Computed values

Calculations on the decomposition of surface-bound BI₃ to surface-bound BI₂ and iodine adatom on Mo(321) with harmonic transition-state theory on rev-vdW-DF2 (remark: this method missed its lab check on barriers; the saddle is mainly another motion than the bond's breaking; a reactant or product has no intact minimum; further bonds break past the saddle) yield a log10 of the reaction probability per gas-surface collision at 300 °C of 0.0.

Calculations on CH₃CH(CH₃)OH(a) → CH₃C(CH₃)OH(a) + H(a) on Ru(0001) precovered with 1.3 2,3-dimethylbutadiene/nm² (1.59 nm² cell, dmbd: 2,3-dimethylbutadiene) with harmonic transition-state theory on rev-vdW-DF2 (remark: this method missed its lab check on clean surfaces' barriers; any barrier to entering the layer is left out; may be too fast, as any rise to the separated fragments isn't counted) yield a log10 of the reactive uptake coefficient at 300 °C, excluding site blocking by the layer of -3.5.

With harmonic transition-state theory on RPBE//rev-vdW-DF2, we obtain for the reaction IrF6* → IrF5* + F* on Ir(211) precovered with 7.3 O per nm² (1.09 nm² cell) (remark: the layer rearranges into a higher form than its reference, and a lower one may exist; any barrier to entering the layer is left out; may be too fast, as any rise to the separated fragments isn't counted) a log10 of the reactive uptake coefficient at 300 °C, excluding site blocking by the layer of -13.3.